Calculated properties

At the MACE-MPA-0 (machine-learned potential) level, PdNi$_{2}$ (P$\bar{3}$m1) shows a volume per atom of 12.6 Å³/atom. According to rev-vdW-DF2, MnFeP$_{2}$S$_{6}$ (C2) has a volume per atom of 19.0 Å³/atom. According to MACE-MPA-0 (machine-learned potential), HfZr$_{2}$TiO$_{8}$ (C222) has a volume per atom of 14.0 Å³/atom. At the SevenNet-0 (machine-learned potential) level, InBP$_{2}$ (P3m1) shows a volume per atom of 17.5 Å³/atom.